First-principles data

crystal, symmetry, case, theory, remark, result
CoIr3Si4, Pm, -, MACE-MPA-0 (machine-learned potential), -, bulk modulus 188 GPa
FeNiB2, Pmn21, "(010) surface, 15.3 Å film", revPBE, doubtful, work function 4.03 eV
beta-gallium nitride, -, "Si substitutional on Ga, 1 in 16", PBEsol, -, lattice constant a 4.496 Å; mean distance from the doped site to its 4 nearest neighbours 1.785 Å; change in volume per atom -0.186 %
(11-20)-oriented hexagonal close-packed rhodium surface, -, 9.5 Å film, PBEsol, doubtful: it includes the strain energy of another functional's geometry, surface energy 2.81 J/m²
geikielite (magnesium titanate), R-3, "vanadium substitutional on Ti, 1 in 8", SCAN, -, net spin moment of the cell 1 μB; largest spin moment on one atom 0.936 μB
AlB2P2As, Imm2, -, PBEsol, -, lattice constant a 3.413 Å; lattice constant b 3.436 Å; lattice constant c 15.26 Å
Ti2MoSi6, C222, -, PET-OMat-S (machine-learned potential), -, volume 13.9 Å³ per atom
(100)-oriented C54 titanium disilicide surface, Fddd, 6.0 Å film, PBEsol, -, density of states within about 0.2 eV of the Fermi level 0.720 states/eV per atom
Ti3CuAl2, P2/m, -, PBE, -, volume 15.6 Å³ per atom
lithium hydride, R-3m, "Mn substitutional on Li, under -2.4% of biaxial strain in the (111) plane, 1 in 16", PBE0, doubtful, calculated widest gap near the Fermi level 2.901 eV
In2GaPSb2, I-4m2, -, LDA, -, volume 28.7 Å³ per atom
Pd3Pt3SiGe2, Pm, -, r2SCAN, -, calculated band gap 0.00 eV